Relaxed structures from a DFT study of these cases:
- H2 adsorbed on TiN(111), with a full layer of O in the places of the next N, and H on one O in three, carrying the product of O-H* + CoCp(CO)2 → O-Co(CO)2* + CpH
- the reaction Co(CO)2* + H2 → CoH(CO)2* + H* (with that H on an atom that held the fragment) on TiN(111), with a full layer of O in the places of the next N, and H on one O in three, carrying the product of O-H* + CoCp(CO)2 → O-Co(CO)2* + CpH
- the reaction Co(CO)2* + H2 → Co(CO)(H2)* + CO on TiN(111), with a full layer of O in the places of the next N, and H on one O in three, carrying the product of O-H* + CoCp(CO)2 → O-Co(CO)2* + CpH

They can include metastable forms and reference structures, such as a clean host or a free molecule. Learned potentials proposed many of the starting structures, and made any amorphous part.

A slab (C2CoH3N36O26Ti48, net moment 1.7 μB), relaxed in r2SCAN+rVV10 with the first 48 atoms held:
116
Lattice="10.3475 0 0 -5.1737 8.9612 0 0 0 27.5" pbc="T T F"
O 1.725 0 6
O 6.898 0 6
O -0.862 1.494 6
O 4.311 1.494 6
O 1.725 2.987 6
O 6.898 2.987 6
O -0.862 4.481 6
O 4.311 4.481 6
O -3.449 5.974 6
O 1.725 5.974 6
O -0.862 7.468 6
O 4.312 7.468 6
Ti 3.449 0 6.95
Ti 8.623 0 6.95
Ti 0.862 1.494 6.95
Ti 6.036 1.494 6.95
Ti -1.725 2.987 6.95
Ti 3.449 2.987 6.95
Ti 0.862 4.481 6.95
Ti 6.036 4.481 6.95
Ti -1.725 5.974 6.95
Ti 3.449 5.974 6.95
Ti -4.311 7.468 6.95
Ti 0.862 7.468 6.95
N 0 0 8.169
N 5.174 0 8.169
N 2.587 1.494 8.169
N 7.761 1.494 8.169
N 0 2.987 8.169
N 5.174 2.987 8.169
N -2.587 4.481 8.169
N 2.587 4.481 8.169
N 0 5.974 8.169
N 5.174 5.974 8.169
N -2.587 7.468 8.169
N 2.587 7.468 8.169
Ti 1.725 0 9.389
Ti 6.898 0 9.389
Ti -0.862 1.494 9.389
Ti 4.311 1.494 9.389
Ti 1.725 2.987 9.389
Ti 6.898 2.987 9.389
Ti -0.862 4.481 9.389
Ti 4.311 4.481 9.389
Ti -3.449 5.974 9.389
Ti 1.725 5.974 9.389
Ti -0.862 7.468 9.389
Ti 4.312 7.468 9.389
N 0.859 1.499 10.613
N 6.035 1.494 10.614
N -1.723 2.99 10.615
N 3.455 2.984 10.612
N 0.86 4.48 10.611
N 6.035 4.473 10.612
N -1.727 5.978 10.616
N 3.449 5.977 10.609
N -4.311 7.467 10.61
N 0.864 7.467 10.611
N -1.726 8.953 10.615
N 3.447 8.959 10.609
Ti 0.003 0.004 11.826
Ti 2.589 1.488 11.834
Ti 7.766 1.49 11.831
Ti -0.001 2.995 11.843
Ti 2.592 4.476 11.829
Ti -0.005 5.974 11.837
Ti 5.183 5.965 11.823
Ti -2.609 7.465 11.848
Ti 2.583 7.47 11.844
Ti -0.001 8.957 11.84
Ti 5.177 2.981 11.852
Ti 7.754 4.487 11.85
N 1.709 5.983 13.047
N 4.305 7.473 13.042
N -0.864 1.497 13.071
N 4.317 1.503 13.069
N 1.707 2.98 13.063
N 6.879 2.994 13.076
N -0.86 4.466 13.072
N 4.32 4.466 13.059
N -3.442 5.983 13.071
N -0.857 7.465 13.079
N 1.729 8.948 13.068
N -3.436 8.954 13.062
Ti 0.891 1.409 14.249
Ti 6.072 1.425 14.249
Ti 3.364 2.982 14.246
Ti 0.898 4.545 14.248
Ti 3.436 5.93 14.193
Ti 5.975 7.471 14.213
Ti 8.622 0.036 14.278
Ti 3.501 0.063 14.254
Ti 8.534 2.991 14.255
Ti 6.055 4.567 14.265
Ti -1.678 5.91 14.255
Ti 0.876 7.461 14.323
O 2.583 4.47 15.247
O 2.584 1.487 15.258
O 7.763 1.493 15.267
O 7.751 4.485 15.268
O 0.006 5.97 15.27
O 5.125 6.019 15.341
O 2.644 7.454 15.349
O 0.002 8.953 15.267
O 5.168 8.952 15.265
O -0.001 2.983 15.379
O 5.165 2.989 15.387
O -2.59 7.47 15.384
H 0.011 2.983 16.343
H 5.161 2.959 16.35
H -2.59 7.481 16.348
Co 3.886 6.853 16.784
C 3.307 5.474 17.815
C 4.926 7.767 17.943
O 2.983 4.61 18.487
O -4.732 8.306 18.678

A slab (C2CoH5N36O26Ti48, net moment 1.1 μB), relaxed in r2SCAN+rVV10 with the first 48 atoms held:
118
Lattice="10.3475 0 0 -5.1737 8.9612 0 0 0 27.5" pbc="T T F"
O 1.725 0 6
O 6.898 0 6
O -0.862 1.494 6
O 4.311 1.494 6
O 1.725 2.987 6
O 6.898 2.987 6
O -0.862 4.481 6
O 4.311 4.481 6
O -3.449 5.974 6
O 1.725 5.974 6
O -0.862 7.468 6
O 4.312 7.468 6
Ti 3.449 0 6.95
Ti 8.623 0 6.95
Ti 0.862 1.494 6.95
Ti 6.036 1.494 6.95
Ti -1.725 2.987 6.95
Ti 3.449 2.987 6.95
Ti 0.862 4.481 6.95
Ti 6.036 4.481 6.95
Ti -1.725 5.974 6.95
Ti 3.449 5.974 6.95
Ti -4.311 7.468 6.95
Ti 0.862 7.468 6.95
N 0 0 8.169
N 5.174 0 8.169
N 2.587 1.494 8.169
N 7.761 1.494 8.169
N 0 2.987 8.169
N 5.174 2.987 8.169
N -2.587 4.481 8.169
N 2.587 4.481 8.169
N 0 5.974 8.169
N 5.174 5.974 8.169
N -2.587 7.468 8.169
N 2.587 7.468 8.169
Ti 1.725 0 9.389
Ti 6.898 0 9.389
Ti -0.862 1.494 9.389
Ti 4.311 1.494 9.389
Ti 1.725 2.987 9.389
Ti 6.898 2.987 9.389
Ti -0.862 4.481 9.389
Ti 4.311 4.481 9.389
Ti -3.449 5.974 9.389
Ti 1.725 5.974 9.389
Ti -0.862 7.468 9.389
Ti 4.312 7.468 9.389
N 0.86 1.498 10.612
N 6.037 1.492 10.613
N -1.718 2.988 10.611
N 3.454 2.984 10.612
N 0.864 4.482 10.612
N 6.034 4.474 10.611
N -1.727 5.978 10.613
N 3.448 5.976 10.611
N 0.865 7.468 10.611
N 6.033 7.467 10.611
N -1.729 8.956 10.611
N 3.447 8.96 10.61
Ti 0.002 0.003 11.827
Ti 5.163 -0.001 11.827
Ti 2.585 1.49 11.841
Ti 7.765 1.503 11.826
Ti 0.006 2.999 11.837
Ti 5.18 2.978 11.842
Ti 2.595 4.472 11.829
Ti 7.759 4.479 11.838
Ti -0.006 5.974 11.829
Ti 5.179 5.965 11.825
Ti -2.602 7.469 11.836
Ti 2.589 7.468 11.847
N 4.315 1.505 13.066
N 9.482 1.488 13.071
N 1.708 2.983 13.064
N 6.884 2.986 13.061
N -0.857 4.464 13.064
N 4.308 4.484 13.069
N -3.439 5.983 13.058
N 1.724 5.982 13.06
N -0.857 7.468 13.072
N 4.301 7.467 13.057
N -3.437 8.95 13.061
N 1.728 8.951 13.062
Ti 0.896 1.423 14.247
Ti 6.072 1.429 14.24
Ti 3.37 2.986 14.248
Ti 8.542 2.987 14.249
Ti 0.9 4.54 14.245
Ti 6.07 4.533 14.228
Ti -1.687 5.907 14.245
Ti 5.977 7.479 14.219
Ti 8.627 0.008 14.325
Ti 3.493 0.062 14.256
Ti 3.432 5.963 14.294
Ti 0.856 7.464 14.336
O 2.59 7.473 15.248
O 2.584 1.49 15.254
O 7.765 1.491 15.256
O 2.589 4.474 15.25
O 7.757 4.483 15.252
O -0.002 5.976 15.253
O 5.182 5.974 15.304
O 0 8.955 15.257
O 5.166 8.959 15.259
O -0.002 2.987 15.38
O 5.173 2.985 15.378
O -2.591 7.463 15.366
H 0.004 3 16.345
H 5.174 2.995 16.344
H -2.692 7.394 16.329
Co 5.169 6.032 17.275
C 4.04 4.833 17.926
H 4.197 7.274 17.897
H 4.95 7.601 17.884
C 6.774 5.898 18.002
O 3.419 4 18.42
O -2.6 5.68 18.578

A slab (C2CoH5N36O26Ti48, net moment 1.1 μB), relaxed in r2SCAN+rVV10 with the first 48 atoms held:
118
Lattice="10.3475 0 0 -5.1737 8.9612 0 0 0 27.5" pbc="T T F"
O 1.725 0 6
O 6.898 0 6
O -0.862 1.494 6
O 4.311 1.494 6
O 1.725 2.987 6
O 6.898 2.987 6
O -0.862 4.481 6
O 4.311 4.481 6
O -3.449 5.974 6
O 1.725 5.974 6
O -0.862 7.468 6
O 4.312 7.468 6
Ti 3.449 0 6.95
Ti 8.623 0 6.95
Ti 0.862 1.494 6.95
Ti 6.036 1.494 6.95
Ti -1.725 2.987 6.95
Ti 3.449 2.987 6.95
Ti 0.862 4.481 6.95
Ti 6.036 4.481 6.95
Ti -1.725 5.974 6.95
Ti 3.449 5.974 6.95
Ti -4.311 7.468 6.95
Ti 0.862 7.468 6.95
N 0 0 8.169
N 5.174 0 8.169
N 2.587 1.494 8.169
N 7.761 1.494 8.169
N 0 2.987 8.169
N 5.174 2.987 8.169
N -2.587 4.481 8.169
N 2.587 4.481 8.169
N 0 5.974 8.169
N 5.174 5.974 8.169
N -2.587 7.468 8.169
N 2.587 7.468 8.169
Ti 1.725 0 9.389
Ti 6.898 0 9.389
Ti -0.862 1.494 9.389
Ti 4.311 1.494 9.389
Ti 1.725 2.987 9.389
Ti 6.898 2.987 9.389
Ti -0.862 4.481 9.389
Ti 4.311 4.481 9.389
Ti -3.449 5.974 9.389
Ti 1.725 5.974 9.389
Ti -0.862 7.468 9.389
Ti 4.312 7.468 9.389
N 8.621 -0.001 10.611
N 0.859 1.499 10.612
N 6.036 1.492 10.613
N -1.719 2.99 10.612
N 3.454 2.984 10.611
N 0.864 4.483 10.611
N 6.034 4.474 10.61
N -1.727 5.978 10.613
N 3.448 5.976 10.611
N 0.864 7.468 10.611
N 6.034 7.467 10.611
N -1.73 8.956 10.612
Ti 0.003 0.005 11.827
Ti 2.585 1.491 11.841
Ti 7.765 1.504 11.825
Ti 0.007 3.001 11.836
Ti 5.179 2.978 11.842
Ti 2.592 4.472 11.826
Ti 7.758 4.483 11.842
Ti -0.006 5.974 11.83
Ti 5.18 5.967 11.824
Ti -2.604 7.467 11.84
Ti 2.588 7.468 11.843
Ti -0.011 8.96 11.825
N 4.318 1.506 13.065
N 9.481 1.487 13.071
N 1.707 2.984 13.065
N 6.883 2.983 13.062
N -0.855 4.463 13.065
N 4.308 4.482 13.064
N -3.44 5.986 13.062
N 1.722 5.981 13.058
N -0.856 7.467 13.072
N 4.303 7.471 13.057
N -3.44 8.948 13.063
N 1.728 8.954 13.064
Ti 3.491 0.063 14.247
Ti 0.896 1.422 14.247
Ti 3.372 2.986 14.249
Ti 8.543 2.985 14.248
Ti 0.902 4.539 14.249
Ti 6.072 4.528 14.223
Ti -1.686 5.906 14.245
Ti 5.973 7.472 14.226
Ti 8.626 0.001 14.338
Ti 6.069 1.427 14.253
Ti 3.434 5.959 14.277
Ti 0.856 7.46 14.333
O 2.591 7.466 15.246
O 10.338 0.001 15.253
O 2.584 1.49 15.252
O 7.767 1.489 15.254
O -2.586 4.482 15.25
O 2.595 4.478 15.259
O -0.001 5.976 15.257
O 5.16 5.965 15.303
O -0.001 8.95 15.256
O -0.003 2.982 15.381
O 5.169 2.99 15.367
O -2.584 7.466 15.377
H -0.015 2.967 16.345
H 5.187 3.137 16.328
H -2.594 7.473 16.344
Co 5.261 5.892 17.276
H 3.765 5.298 17.821
H 3.688 6.112 17.877
C 6.124 4.54 18.019
C 5.709 7.455 17.974
O -4.256 8.401 18.505
O 6.77 3.782 18.598

A slab (C2CoH3N36O26Ti48, net moment 1.7 μB), relaxed in r2SCAN+rVV10 with the first 48 atoms held:
116
Lattice="10.3475 0 0 -5.1737 8.9612 0 0 0 27.5" pbc="T T F"
O 1.725 0 6
O 6.898 0 6
O -0.862 1.494 6
O 4.311 1.494 6
O 1.725 2.987 6
O 6.898 2.987 6
O -0.862 4.481 6
O 4.311 4.481 6
O -3.449 5.974 6
O 1.725 5.974 6
O -0.862 7.468 6
O 4.312 7.468 6
Ti 3.449 0 6.95
Ti 8.623 0 6.95
Ti 0.862 1.494 6.95
Ti 6.036 1.494 6.95
Ti -1.725 2.987 6.95
Ti 3.449 2.987 6.95
Ti 0.862 4.481 6.95
Ti 6.036 4.481 6.95
Ti -1.725 5.974 6.95
Ti 3.449 5.974 6.95
Ti -4.311 7.468 6.95
Ti 0.862 7.468 6.95
N 0 0 8.169
N 5.174 0 8.169
N 2.587 1.494 8.169
N 7.761 1.494 8.169
N 0 2.987 8.169
N 5.174 2.987 8.169
N -2.587 4.481 8.169
N 2.587 4.481 8.169
N 0 5.974 8.169
N 5.174 5.974 8.169
N -2.587 7.468 8.169
N 2.587 7.468 8.169
Ti 1.725 0 9.389
Ti 6.898 0 9.389
Ti -0.862 1.494 9.389
Ti 4.311 1.494 9.389
Ti 1.725 2.987 9.389
Ti 6.898 2.987 9.389
Ti -0.862 4.481 9.389
Ti 4.311 4.481 9.389
Ti -3.449 5.974 9.389
Ti 1.725 5.974 9.389
Ti -0.862 7.468 9.389
Ti 4.312 7.468 9.389
N 0.859 1.499 10.613
N 6.035 1.494 10.615
N -1.723 2.99 10.615
N 3.455 2.984 10.611
N 0.861 4.48 10.612
N 6.035 4.473 10.611
N -1.727 5.977 10.616
N 3.449 5.977 10.609
N -4.311 7.467 10.61
N 0.864 7.467 10.61
N -1.726 8.953 10.615
N 3.447 8.959 10.608
Ti 0.004 0.003 11.827
Ti 2.588 1.489 11.834
Ti 7.767 1.489 11.83
Ti -0.001 2.996 11.842
Ti 2.595 4.475 11.829
Ti 7.754 4.486 11.85
Ti -0.006 5.974 11.836
Ti 5.183 5.963 11.824
Ti -2.609 7.465 11.848
Ti 2.583 7.47 11.843
Ti -0.001 8.957 11.839
Ti 5.178 2.982 11.851
N 1.709 5.983 13.046
N 4.306 7.472 13.042
N -0.863 1.498 13.071
N 4.317 1.504 13.068
N 1.707 2.98 13.063
N 6.88 2.993 13.076
N -0.86 4.465 13.071
N 4.32 4.466 13.06
N -3.442 5.983 13.071
N -0.855 7.465 13.079
N 1.728 8.947 13.067
N -3.436 8.953 13.061
Ti 0.889 1.41 14.249
Ti 6.073 1.425 14.247
Ti 3.364 2.983 14.246
Ti 0.898 4.544 14.248
Ti 3.428 5.936 14.196
Ti 5.977 7.473 14.213
Ti 8.62 0.033 14.28
Ti 3.499 0.063 14.251
Ti 8.533 2.993 14.257
Ti 6.049 4.568 14.261
Ti -1.677 5.91 14.252
Ti 0.875 7.466 14.329
O 2.582 4.47 15.247
O 2.584 1.488 15.258
O 7.764 1.492 15.266
O 7.751 4.486 15.266
O 0.007 5.971 15.269
O 2.642 7.453 15.329
O 0.001 8.953 15.267
O 5.165 8.954 15.264
O -0.002 2.984 15.381
O 5.166 2.988 15.385
O 5.135 6.018 15.366
O -2.589 7.47 15.382
H 0.009 2.984 16.344
H 5.168 2.961 16.348
H -2.589 7.476 16.345
Co 3.945 6.801 16.78
C 2.982 5.667 17.82
C 4.302 8.131 17.946
O 2.352 4.995 18.494
O 9.659 0.013 18.695

A slab (C2CoH5N36O26Ti48, net moment 1.1 μB), relaxed in r2SCAN+rVV10 with the first 48 atoms held:
118
Lattice="10.3475 0 0 -5.1737 8.9612 0 0 0 27.5" pbc="T T F"
O 1.725 0 6
O 6.898 0 6
O -0.862 1.494 6
O 4.311 1.494 6
O 1.725 2.987 6
O 6.898 2.987 6
O -0.862 4.481 6
O 4.311 4.481 6
O -3.449 5.974 6
O 1.725 5.974 6
O -0.862 7.468 6
O 4.312 7.468 6
Ti 3.449 0 6.95
Ti 8.623 0 6.95
Ti 0.862 1.494 6.95
Ti 6.036 1.494 6.95
Ti -1.725 2.987 6.95
Ti 3.449 2.987 6.95
Ti 0.862 4.481 6.95
Ti 6.036 4.481 6.95
Ti -1.725 5.974 6.95
Ti 3.449 5.974 6.95
Ti -4.311 7.468 6.95
Ti 0.862 7.468 6.95
N 0 0 8.169
N 5.174 0 8.169
N 2.587 1.494 8.169
N 7.761 1.494 8.169
N 0 2.987 8.169
N 5.174 2.987 8.169
N -2.587 4.481 8.169
N 2.587 4.481 8.169
N 0 5.974 8.169
N 5.174 5.974 8.169
N -2.587 7.468 8.169
N 2.587 7.468 8.169
Ti 1.725 0 9.389
Ti 6.898 0 9.389
Ti -0.862 1.494 9.389
Ti 4.311 1.494 9.389
Ti 1.725 2.987 9.389
Ti 6.898 2.987 9.389
Ti -0.862 4.481 9.389
Ti 4.311 4.481 9.389
Ti -3.449 5.974 9.389
Ti 1.725 5.974 9.389
Ti -0.862 7.468 9.389
Ti 4.312 7.468 9.389
N 0.86 1.498 10.612
N 6.037 1.492 10.613
N -1.718 2.988 10.611
N 3.454 2.984 10.612
N 0.864 4.482 10.612
N 6.034 4.474 10.61
N -1.727 5.978 10.613
N 3.448 5.976 10.611
N 0.865 7.468 10.611
N 6.033 7.467 10.611
N -1.729 8.956 10.611
N 3.447 8.96 10.61
Ti 0.002 0.003 11.827
Ti 5.163 -0.001 11.827
Ti 2.585 1.49 11.841
Ti 7.765 1.503 11.826
Ti 0.006 2.999 11.838
Ti 5.18 2.978 11.842
Ti 2.595 4.472 11.829
Ti 7.76 4.478 11.837
Ti -0.006 5.974 11.829
Ti 5.179 5.965 11.824
Ti -2.602 7.469 11.836
Ti 2.589 7.468 11.847
N 4.315 1.505 13.066
N 9.482 1.488 13.071
N 1.708 2.984 13.064
N 6.884 2.986 13.061
N -0.856 4.464 13.064
N 4.308 4.485 13.069
N -3.439 5.983 13.058
N 1.724 5.982 13.06
N -0.857 7.468 13.073
N 4.301 7.467 13.057
N -3.437 8.95 13.061
N 1.728 8.951 13.062
Ti 0.896 1.423 14.247
Ti 6.072 1.429 14.241
Ti 3.37 2.986 14.248
Ti 8.542 2.987 14.249
Ti 0.9 4.54 14.246
Ti 6.07 4.533 14.228
Ti -1.687 5.908 14.245
Ti 5.977 7.48 14.218
Ti 8.627 0.009 14.325
Ti 3.493 0.062 14.258
Ti 3.432 5.964 14.295
Ti 0.856 7.463 14.336
O 2.59 7.473 15.248
O 2.584 1.49 15.254
O 7.765 1.491 15.256
O 2.59 4.475 15.251
O 7.757 4.483 15.251
O -0.002 5.976 15.253
O 5.182 5.975 15.303
O 0.001 8.955 15.257
O 5.166 8.959 15.258
O -0.002 2.987 15.38
O 5.173 2.985 15.378
O -2.592 7.462 15.366
H 0.003 3.001 16.345
H 5.173 2.995 16.344
H -2.702 7.386 16.328
Co 5.188 6.029 17.276
C 4.065 4.834 17.941
H 4.224 7.281 17.9
H 4.976 7.61 17.858
C 6.795 5.895 17.998
O 3.446 4.005 18.445
O -2.574 5.673 18.565

A slab (C2CoH5N36O26Ti48, net moment 1.1 μB), relaxed in r2SCAN+rVV10 with the first 48 atoms held:
118
Lattice="10.3475 0 0 -5.1737 8.9612 0 0 0 27.5" pbc="T T F"
O 1.725 0 6
O 6.898 0 6
O -0.862 1.494 6
O 4.311 1.494 6
O 1.725 2.987 6
O 6.898 2.987 6
O -0.862 4.481 6
O 4.311 4.481 6
O -3.449 5.974 6
O 1.725 5.974 6
O -0.862 7.468 6
O 4.312 7.468 6
Ti 3.449 0 6.95
Ti 8.623 0 6.95
Ti 0.862 1.494 6.95
Ti 6.036 1.494 6.95
Ti -1.725 2.987 6.95
Ti 3.449 2.987 6.95
Ti 0.862 4.481 6.95
Ti 6.036 4.481 6.95
Ti -1.725 5.974 6.95
Ti 3.449 5.974 6.95
Ti -4.311 7.468 6.95
Ti 0.862 7.468 6.95
N 0 0 8.169
N 5.174 0 8.169
N 2.587 1.494 8.169
N 7.761 1.494 8.169
N 0 2.987 8.169
N 5.174 2.987 8.169
N -2.587 4.481 8.169
N 2.587 4.481 8.169
N 0 5.974 8.169
N 5.174 5.974 8.169
N -2.587 7.468 8.169
N 2.587 7.468 8.169
Ti 1.725 0 9.389
Ti 6.898 0 9.389
Ti -0.862 1.494 9.389
Ti 4.311 1.494 9.389
Ti 1.725 2.987 9.389
Ti 6.898 2.987 9.389
Ti -0.862 4.481 9.389
Ti 4.311 4.481 9.389
Ti -3.449 5.974 9.389
Ti 1.725 5.974 9.389
Ti -0.862 7.468 9.389
Ti 4.312 7.468 9.389
N 8.621 -0.001 10.61
N 0.86 1.499 10.613
N 6.036 1.492 10.613
N -1.719 2.989 10.612
N 3.454 2.984 10.611
N 0.864 4.483 10.611
N 6.034 4.474 10.61
N -1.727 5.978 10.613
N 3.448 5.976 10.611
N 0.864 7.468 10.611
N 6.034 7.467 10.611
N -1.73 8.956 10.612
Ti 0.003 0.004 11.827
Ti 2.585 1.491 11.841
Ti 7.765 1.503 11.825
Ti 0.008 3 11.835
Ti 5.179 2.979 11.843
Ti 2.592 4.473 11.827
Ti 7.758 4.483 11.841
Ti -0.006 5.974 11.83
Ti 5.181 5.967 11.824
Ti -2.604 7.467 11.84
Ti 2.588 7.468 11.843
Ti -0.012 8.96 11.826
N 4.318 1.506 13.066
N 9.481 1.486 13.071
N 1.707 2.984 13.065
N 6.883 2.983 13.062
N -0.855 4.463 13.065
N 4.309 4.482 13.065
N -3.44 5.986 13.061
N 1.721 5.982 13.058
N -0.856 7.467 13.072
N 4.303 7.471 13.056
N -3.44 8.948 13.063
N 1.728 8.954 13.064
Ti 3.492 0.063 14.248
Ti 0.896 1.422 14.247
Ti 3.372 2.986 14.249
Ti 8.544 2.985 14.247
Ti 0.902 4.539 14.25
Ti 6.072 4.528 14.223
Ti -1.686 5.906 14.244
Ti 5.973 7.472 14.226
Ti 8.626 0.001 14.338
Ti 6.068 1.427 14.253
Ti 3.434 5.959 14.276
Ti 0.857 7.46 14.333
O -2.584 4.481 15.248
O 2.591 7.467 15.246
O 10.338 0.001 15.253
O 2.583 1.49 15.252
O 7.767 1.489 15.253
O 2.595 4.479 15.259
O -0.002 5.975 15.257
O 5.161 5.966 15.304
O -0.001 8.95 15.256
O -0.003 2.983 15.381
O 5.169 2.99 15.367
O -2.585 7.465 15.378
H -0.019 2.968 16.345
H 5.188 3.139 16.328
H -2.598 7.466 16.344
Co 5.232 5.883 17.279
H 3.793 5.242 17.901
H 3.674 6.055 17.93
C 6.188 4.567 17.972
C 5.667 7.455 17.967
O 6.891 3.838 18.522
O -4.298 8.403 18.495

A slab (C2CoH3N36O26Ti48, net moment 1.6 μB), relaxed in r2SCAN+rVV10 with the first 48 atoms held:
116
Lattice="10.3475 0 0 -5.1737 8.9612 0 0 0 27.5" pbc="T T F"
O 1.725 0 6
O 6.898 0 6
O -0.862 1.494 6
O 4.311 1.494 6
O 1.725 2.987 6
O 6.898 2.987 6
O -0.862 4.481 6
O 4.311 4.481 6
O -3.449 5.974 6
O 1.725 5.974 6
O -0.862 7.468 6
O 4.312 7.468 6
Ti 3.449 0 6.95
Ti 8.623 0 6.95
Ti 0.862 1.494 6.95
Ti 6.036 1.494 6.95
Ti -1.725 2.987 6.95
Ti 3.449 2.987 6.95
Ti 0.862 4.481 6.95
Ti 6.036 4.481 6.95
Ti -1.725 5.974 6.95
Ti 3.449 5.974 6.95
Ti -4.311 7.468 6.95
Ti 0.862 7.468 6.95
N 0 0 8.169
N 5.174 0 8.169
N 2.587 1.494 8.169
N 7.761 1.494 8.169
N 0 2.987 8.169
N 5.174 2.987 8.169
N -2.587 4.481 8.169
N 2.587 4.481 8.169
N 0 5.974 8.169
N 5.174 5.974 8.169
N -2.587 7.468 8.169
N 2.587 7.468 8.169
Ti 1.725 0 9.389
Ti 6.898 0 9.389
Ti -0.862 1.494 9.389
Ti 4.311 1.494 9.389
Ti 1.725 2.987 9.389
Ti 6.898 2.987 9.389
Ti -0.862 4.481 9.389
Ti 4.311 4.481 9.389
Ti -3.449 5.974 9.389
Ti 1.725 5.974 9.389
Ti -0.862 7.468 9.389
Ti 4.312 7.468 9.389
N 0.859 1.498 10.613
N 6.035 1.494 10.614
N -1.723 2.99 10.615
N 3.455 2.985 10.612
N 0.861 4.481 10.612
N 6.035 4.473 10.611
N -1.727 5.978 10.616
N 3.448 5.977 10.61
N 0.864 7.468 10.61
N 6.035 7.467 10.61
N -1.726 8.953 10.614
N 3.447 8.959 10.608
Ti 0.002 0.004 11.827
Ti 2.588 1.488 11.834
Ti 7.767 1.49 11.829
Ti -0.001 2.995 11.843
Ti 5.179 2.979 11.849
Ti 2.594 4.476 11.831
Ti 7.754 4.486 11.85
Ti -0.008 5.975 11.834
Ti 5.182 5.963 11.824
Ti -2.611 7.465 11.846
Ti 2.583 7.47 11.843
Ti -0.002 8.958 11.839
N 1.709 5.983 13.047
N 4.305 7.471 13.044
N -0.863 1.498 13.071
N 4.316 1.504 13.068
N 1.707 2.98 13.063
N 6.879 2.993 13.075
N -0.859 4.466 13.071
N 4.321 4.466 13.059
N -3.442 5.983 13.07
N -0.856 7.465 13.078
N 1.728 8.948 13.067
N -3.436 8.954 13.061
Ti 0.89 1.41 14.249
Ti 6.072 1.426 14.247
Ti 3.365 2.982 14.246
Ti 0.898 4.544 14.247
Ti 3.434 5.935 14.206
Ti 5.978 7.472 14.213
Ti 8.622 0.037 14.278
Ti 3.501 0.063 14.253
Ti 8.534 2.992 14.255
Ti 6.05 4.57 14.264
Ti -1.678 5.91 14.252
Ti 0.882 7.462 14.33
O 2.581 4.468 15.247
O 2.584 1.487 15.257
O 7.763 1.494 15.264
O 7.752 4.485 15.264
O 0.006 5.971 15.267
O 2.634 7.462 15.341
O 0.001 8.953 15.265
O 5.166 8.952 15.264
O -0.001 2.983 15.38
O 5.166 2.989 15.386
O 5.14 6.016 15.355
O -2.589 7.47 15.382
H 0.011 2.983 16.344
H 5.166 2.963 16.349
H -2.595 7.475 16.345
Co 3.921 6.835 16.767
C 3.17 5.578 17.833
C 4.613 7.953 17.994
O 2.701 4.811 18.538
O 5.031 8.644 18.804

A slab (C2CoH3N36O26Ti48), relaxed in r2SCAN+rVV10 with the first 48 atoms held:
116
Lattice="10.3475 0 0 -5.1737 8.9612 0 0 0 27.5" pbc="T T F"
O 1.725 0 6
O 6.898 0 6
O -0.862 1.494 6
O 4.311 1.494 6
O 1.725 2.987 6
O 6.898 2.987 6
O -0.862 4.481 6
O 4.311 4.481 6
O -3.449 5.974 6
O 1.725 5.974 6
O -0.862 7.468 6
O 4.312 7.468 6
Ti 3.449 0 6.95
Ti 8.623 0 6.95
Ti 0.862 1.494 6.95
Ti 6.036 1.494 6.95
Ti -1.725 2.987 6.95
Ti 3.449 2.987 6.95
Ti 0.862 4.481 6.95
Ti 6.036 4.481 6.95
Ti -1.725 5.974 6.95
Ti 3.449 5.974 6.95
Ti -4.311 7.468 6.95
Ti 0.862 7.468 6.95
N 0 0 8.169
N 5.174 0 8.169
N 2.587 1.494 8.169
N 7.761 1.494 8.169
N 0 2.987 8.169
N 5.174 2.987 8.169
N -2.587 4.481 8.169
N 2.587 4.481 8.169
N 0 5.974 8.169
N 5.174 5.974 8.169
N -2.587 7.468 8.169
N 2.587 7.468 8.169
Ti 1.725 0 9.389
Ti 6.898 0 9.389
Ti -0.862 1.494 9.389
Ti 4.311 1.494 9.389
Ti 1.725 2.987 9.389
Ti 6.898 2.987 9.389
Ti -0.862 4.481 9.389
Ti 4.311 4.481 9.389
Ti -3.449 5.974 9.389
Ti 1.725 5.974 9.389
Ti -0.862 7.468 9.389
Ti 4.312 7.468 9.389
N 0.86 1.5 10.611
N 6.033 1.494 10.609
N -1.718 2.991 10.609
N 3.449 2.983 10.618
N 0.861 4.48 10.615
N 6.034 4.472 10.612
N -1.725 5.981 10.617
N 3.447 5.973 10.609
N -4.309 7.466 10.611
N 0.863 7.468 10.61
N -1.727 8.957 10.616
N 3.449 8.957 10.606
Ti 0.013 0.008 11.82
Ti 5.171 0.001 11.841
Ti 7.765 1.498 11.823
Ti 5.173 2.975 11.841
Ti -2.584 4.482 11.833
Ti 2.593 4.485 11.838
Ti 0.002 5.977 11.842
Ti 5.179 5.962 11.822
Ti 2.583 7.46 11.841
Ti 2.575 1.483 11.851
Ti 0.003 2.992 11.854
Ti -2.607 7.471 11.854
N 4.31 7.454 13.033
N 1.705 8.951 13.04
N -0.854 1.509 13.054
N 4.311 1.506 13.073
N 1.704 2.976 13.079
N 6.88 2.992 13.064
N -0.855 4.469 13.071
N 4.311 4.474 13.072
N -3.436 5.978 13.062
N 1.732 5.984 13.072
N -0.855 7.467 13.082
N -3.443 8.947 13.075
Ti 8.595 0.049 14.165
Ti 8.537 2.987 14.247
Ti 5.969 7.456 14.215
Ti 3.497 0.061 14.262
Ti 0.878 1.408 14.261
Ti 6.073 1.427 14.25
Ti 3.36 2.974 14.255
Ti 0.899 4.549 14.255
Ti 6.061 4.564 14.255
Ti -1.673 5.908 14.253
Ti 3.451 5.94 14.292
Ti 0.864 7.467 14.31
O 7.76 1.496 15.247
O 5.181 0.002 15.271
O 2.571 1.48 15.272
O 2.593 4.479 15.267
O 7.757 4.48 15.258
O 0.005 5.979 15.272
O 5.171 5.971 15.264
O 2.706 7.511 15.334
O 5.073 8.88 15.344
O -0.009 2.98 15.388
O 5.171 2.986 15.38
O -2.594 7.462 15.385
H 5.176 2.981 16.344
H -2.598 7.445 16.348
H -0.013 3 16.351
Co 3.854 8.231 16.76
C 2.734 7.681 17.934
C 4.853 8.948 17.942
O 0.351 0.498 18.72
O 1.981 7.323 18.718
